Calculated properties

| Crystal | Symmetry | System | Method | Remark | Result |
|---|---|---|---|---|---|
| fergusonite terbium tantalate | - | v_{Ta} | r2SCAN with HSE06 band edges | - | number of unpaired electrons per defect of charge +2 1; number of unpaired electrons per defect of charge +1 0.00; number of unpaired electrons per defect of charge 0 1; number of unpaired electrons per defect of charge -1 2; number of unpaired electrons per defect of charge -5 0.00 |
| YVO4 | Cmcm | Cl on O's site, site 8f at 0 0.26 0.06 | r2SCAN with HSE06 band edges | further charges may be stable | emission FWHM at 300 K for hole capture in charge state 0 0.74 eV |
| calcium selenogallate (CaGa2Se4) | I422 | Ga_{i} | r2SCAN+rVV10 with HSE06 band edges | - | trap level E_t − E_v (2+/3+) 0.10 eV; trap depth E_c − E_t (2+/3+) 2.52 eV; trap level E_t − E_v (1+/2+) 0.16 eV; trap depth E_c − E_t (1+/2+) 2.46 eV; trap level E_t − E_v (0/1+) 2.60 eV; trap depth E_c − E_t (0/1+) 0.02 eV |
| Ruddlesden-Popper barium orthostannate | I4/mmm | Sn_{i} | r2SCAN with HSE06 band edges | - | number of unpaired electrons per defect of charge +4 0.00; number of unpaired electrons per defect of charge +2 0.00; number of unpaired electrons per defect of charge 0 0.00; number of unpaired electrons per defect of charge -1 1; number of unpaired electrons per defect of charge -2 0.00 |